Compound	System	Method	Remark	ΔE_seg for the most stable segregation site, bulk Mo substitutional reference (negative = attractive) [eV]
W atom at the Σ3 twist boundary on the (110) plane of bcc Mo	one solute atom per 0.84 nm²	DFT-PBEsol	the same calculation in r2SCAN missed its lab check	0.01